Computed values

According to r2SCAN, an O atom (bonded to 1 In and 2 Ga; 2.78 Å from the defect) at an O vacancy holding one H (charge +1; as H on metal; the missing O was bonded to 2 Ga and 1 Zn; nearest metals Ga at 1.8 Å, Zn at 1.8 Å, Ga at 2.9 Å, Zn at 3.8 Å and Ga at 3.9 Å) in am-InGaZnO4 (remark: not checked against measurements; a learned potential made the glass; without the cell's charged background, about 0.2 eV higher per unit of positive charge; with the core hole its sign may differ) has an initial-state O 1s binding energy relative to the average for oxygen in the defect-free film of 0.35 eV and an initial-state contribution to the O 1s binding energy shift, referenced to the same atom with no defect present of 0.04 eV.
At the r2SCAN level, an O atom (bonded to 1 Ga and 2 Zn; to 1 In, 1 Ga and 2 Zn without the defect; 1.77 Å from the defect) at interstitial H (charge +1; as a hydroxyl; nearest metals Zn at 2.3 Å, Zn at 2.3 Å, In at 2.6 Å, Ga at 2.8 Å and In at 3.0 Å) in amorphous In-Ga-Zn-O (In:Ga:Zn = 2:1:1) (remark: not checked against measurements; a learned potential made the glass; without the cell's charged background, about 0.2 eV higher per unit of positive charge; with the core hole its sign may differ) shows an initial-state O 1s binding energy relative to the average for oxygen in the defect-free film of 0.12 eV and an initial-state contribution to the O 1s binding energy shift, referenced to the same atom with no defect present of 0.06 eV.
According to r2SCAN, an O atom (bonded to 1 In, 1 Ga and 1 Zn; 3.38 Å from the defect) at an O vacancy (charge 0; the missing O was bonded to 1 In and 3 Zn; nearest metals In at 1.2 Å, Zn at 2.0 Å, Zn at 2.4 Å, Zn at 2.8 Å and Zn at 3.3 Å) in amorphous In-Ga-Zn-O (In:Ga:Zn = 3:1:1) (remark: not checked against measurements; a learned potential made the glass; with the core hole its sign may differ) has an initial-state O 1s binding energy relative to the average for oxygen in the defect-free film of 0.15 eV and an initial-state contribution to the O 1s binding energy shift, referenced to the same atom with no defect present of -0.08 eV.
At the r2SCAN level, an O atom (bonded to 1 In and 2 Ga; 2.98 Å from the defect) at interstitial H (charge +1; as a hydroxyl; nearest metals Zn at 2.5 Å, In at 2.5 Å, Ga at 2.5 Å, Zn at 2.6 Å and In at 2.7 Å) in amorphous In-Ga-Zn-O (In:Ga:Zn = 1:3:2) (remark: not checked against measurements; a learned potential made the glass; without the cell's charged background, about 0.2 eV higher per unit of positive charge; with the core hole its sign may differ) shows an initial-state O 1s binding energy relative to the average for oxygen in the defect-free film of 0.49 eV and an initial-state contribution to the O 1s binding energy shift, referenced to the same atom with no defect present of 0.01 eV.